Computed values

Ni3Si (Pm-3m, #221) (L1_2 phase, under uniaxial tensile stress along [100]) was studied in RPBE, where its true tensile stress (at 1% tensile strain) equals 2.01 GPa and its true tensile stress (at 2.5% tensile strain) equals 5.04 GPa.
NbAl3 (I4/mmm) (D022 structure, in tension along [100], other stresses relaxed) was studied in PBEsol, where its true tensile stress (at 13.8% tensile strain) equals 21.7 GPa and its true tensile stress (at 14.5% tensile strain) equals 21.8 GPa.
Within r2SCAN, a periodically ordered alloy containing 1 Si_P per 8 P lattice sites in InP (F-43m, #216) (cell formula In8P7Si, SG F-43m, charge 0, tensile axis [111], other σij = 0) is found to have a true tensile stress (at 15% tensile strain) of 11.9 GPa, a true tensile stress (at 17.5% tensile strain) of 12.2 GPa, a true tensile stress (at 18.8% tensile strain) of 12.0 GPa and a true tensile stress (at 20% tensile strain) of 10.4 GPa.
Within RPBE, CuPd (Pm-3m, #221) (tensile loading in the [111] direction, uniaxial stress state) (remark: past the first instability in r2SCAN) is found to have a true tensile stress (at 25% tensile strain) of 13.9 GPa.
NTa (P-62m, #189) (ε phase, tension parallel to [0001] under uniaxial-stress conditions) was studied in PBEsol (remark: past the first instability in r2SCAN), where its true tensile stress (at 20% tensile strain) equals 66.7 GPa, its true tensile stress (at 22.5% tensile strain) equals 70.6 GPa, its true tensile stress (at 25% tensile strain) equals 74.0 GPa, its true tensile stress (at 27.5% tensile strain) equals 76.8 GPa, its true tensile stress (at 30% tensile strain) equals 78.2 GPa and its true tensile stress (at 32.5% tensile strain) equals 78.5 GPa.
CdSe (F-43m) (in tension along [110], other stresses relaxed) was studied in r2SCAN, where its true tensile stress (at 1% tensile strain) equals 0.43 GPa, its true tensile stress (at 2.5% tensile strain) equals 1.06 GPa, its true tensile stress (at 5% tensile strain) equals 2.03 GPa, its true tensile stress (at 7.5% tensile strain) equals 2.90 GPa, its true tensile stress (at 10% tensile strain) equals 3.65 GPa and its true tensile stress (at 12.5% tensile strain) equals 4.27 GPa.
Al3Sc (Pm-3m) (L12 structure, under a constant hydrostatic pressure of 8 GPa, in tension along [111], other stresses relaxed, stress and strain counted from the hydrostatic state) was studied in RPBE, where its true tensile stress (at 15% tensile strain) equals 19.7 GPa, its true tensile stress (at 17.5% tensile strain) equals 20.6 GPa, its true tensile stress (at 20% tensile strain) equals 21.2 GPa, its true tensile stress (at 22.5% tensile strain) equals 21.6 GPa, its true tensile stress (at 25% tensile strain) equals 21.9 GPa and its true tensile stress (at 27.5% tensile strain) equals 22.2 GPa.
CW (P-6m2, #187) (WC structure, uniaxial tensile stress along [0001] superimposed on a constant 2 GPa hydrostatic tension, stress and strain measured from the hydrostatically prestressed state) was studied in RPBE, where its true tensile stress (at 1% tensile strain) equals 8.25 GPa, its true tensile stress (at 2.5% tensile strain) equals 19.9 GPa, its true tensile stress (at 5% tensile strain) equals 37.2 GPa, its true tensile stress (at 7.5% tensile strain) equals 51.9 GPa and its true tensile stress (at 10% tensile strain) equals 64.4 GPa.